Simulation summary

We ran harmonic transition-state theory on RPBE//rev-vdW-DF2 on the reaction cyclo[CCHCHCHCHCH]* → cyclo[CCCHCHCHCH]* + H* on Al-terminated RuAl(100) and found that its log₁₀ of the forward rate constant kf (s⁻¹) at 200 °C is -1.1, its log₁₀ of the forward rate constant kf (s⁻¹) at 300 °C is 1.3, its log₁₀ of the forward rate constant kf (s⁻¹) at 400 °C is 3.0 and its log10 of the site-normalized backward rate constant in s⁻¹ at unit coverages, 300 °C is 3.7.
We ran ωB97M-V//ωB97X-D3(BJ) on gaseous VF4 (name: vanadium tetrafluoride) (remark: not checked against measurements; unsure, as CCSD(T) disagrees; a structure keeps a stray imaginary mode) and found that its first vertical ionization energy is 11.20 eV.
When O on C's site next to a vacancy of Si in 3C-SiC (space group F-43m) (3C polytype, charge -1, spin 1/2, about Cs symmetry, nucleus: O with 3 Si at 1.83 Å, part of the defect, 3.5 Å from the atom with the most spin) is calculated with r²SCAN on HSE06 geometries, the ¹⁷O quadrupole coupling constant is 7.12 MHz and the local spin population from Voronoi analysis is 0.001 electrons.
We ran r²SCAN with HSE06 band edges on a Ni substitutional on Al in ScAl₇N₈ (space group No. 8) (ordered alloy, Wyckoff position 2a, coordinated by 4 N at an average distance of 1.91 Å, chemical potentials referenced to the elemental phases) (remark: not checked against measurements) and found that its formation energy with the Fermi level at midgap is 4.65 eV and its most stable charge state with the Fermi level at midgap is -1 e.
When SiMe3(OMe) adsorbed on amorphous Si2N2O with 1.7 NH2, 3.4 OH and 3.4 NH per nm² (coverage 0.85 per nm², intact) is calculated with r²SCAN+rVV10 (remark: not checked against measurements; one small patch, and a learned potential made the glass; the surface is metastable, as it has a lower form), the E_slab+ads − E_slab − E_ads,free is -0.79 eV.
When atomic N adsorbed on N-terminated ε-TaN(10-11) is calculated with rev-vdW-DF2 (remark: this method missed its lab check), the formation energy with NH₃(g) and H₂(g) as reference states is -0.71 eV.
When the reaction N-H* + Ti(NMe2)4 → N-Ti(NMe2)3* + HNMe2 (first ligand exchange) on β-Si₃N₄ (0001) surface with NH₂ and NH densities of 6.0 and 6.0 nm⁻², respectively (1.50 nm² supercell) is calculated with ωB97M-V//r²SCAN+rVV10 (remark: not checked against measurements; includes a rearrangement after desorption), the energy of desorption of the gaseous product is -0.22 eV.
When the first transition state in the aqueous cleavage of the Si-O bond of Si(OSiH3)2(CH3)-OSiH3 (a cluster model of a low-k organosilicate) by HF with H3PO4 (3 further explicit waters, etchant at 1 mol/L, its parts already together, associative path; at this point: Si-F forms and H transfer) is calculated with B3LYP-D4/C-PCM, the d(Si–O) for the bond to the leaving group is 1.713 Å, the magnitude of the imaginary wavenumber is 120 cm^-1, the forming Si–F bond distance is 2.247 Å and the angle of the bond being formed to the leaving-group bond is 175 deg.
We ran LDA on a monolayer of GeS isostructural with SnS (-2% biaxial strain, nonpolar reference structure in the polar cell) (remark: not checked against measurements) and found that its total energy minus that of the polar form is 47.59 meV per 4-atom cell.
When the gas-phase silylation Ru(EtCp)2 + SiH4 → Ru(EtCp)(SiH3) + EtCpH (EtCpH: 1-ethylcyclopentadiene) is calculated with transition-state theory with Eckart tunneling on PW6B95-D3(BJ)//ωB97X-D3(BJ) (remark: not checked against measurements; in ωB97M-V at 300 °C it's limited by the products' separation, so only an upper bound), the log10 k at 100 °C (high-pressure limit, k in cm³ molecule⁻¹ s⁻¹) is -47.9, the log10 k at 200 °C (high-pressure limit, k in cm³ molecule⁻¹ s⁻¹) is -38.9, the log10 k at 300 °C (high-pressure limit, k in cm³ molecule⁻¹ s⁻¹) is -33.1 and the log10 k at 400 °C (high-pressure limit, k in cm³ molecule⁻¹ s⁻¹) is -29.0.
When a Pt substitutional on Y in cubic yttrium sesquioxide (at the 24d position, 6 × O at ⟨d⟩ = 2.28 Å) is calculated with DD-RSH-CAM (remark: spin-orbit coupling matters here, and is left out; less sure for a partly filled d or f shell; the host's gap may be too wide), the (−/3−) thermodynamic transition level above the valence band edge is 4.95 eV and the (−/3−) thermodynamic transition level below the conduction band edge is 2.13 eV.
We ran PBE0-D3(BJ) on the gas-phase reaction Ir(triaz)3 → Ir(triaz)2 + triaz (triaz: 1,3-diisopropyltriazenido) (remark: not checked against measurements) and found that its DH_298 (bond dissociation enthalpy) is 281.9 kJ/mol and its ΔS_rxn at 298 K and 1 bar is 245 J/(mol K).